{"formula": "hexagonal Hf2GeN", "sg": "P6_3/mmc, #194", "xc": "DFT-HSE06", "remark": "doubtful: it includes the strain energy of another functional's geometry", "formation energy per atom [eV/atom]": -1.14}
{"formula": "trigonal NbW2AlN4", "sg": "P3m1, #156", "xc": "r2SCAN+SOC", "remark": "doubtful: it includes the strain energy of another functional's geometry", "formation energy per atom [eV/atom]": -0.62}
{"formula": "tetragonal ordered Hf0.8Ti0.2N", "sg": "I4/m, #87", "xc": "r2SCAN-L", "remark": "doubtful: it includes the strain energy of another functional's geometry", "formation energy per atom [eV/atom]": -1.87}
{"formula": "Sr2Au3Ag", "sg": "Fmmm", "xc": "TM", "remark": "doubtful: it includes the strain energy of another functional's geometry", "formation energy per atom [eV/atom]": -0.46}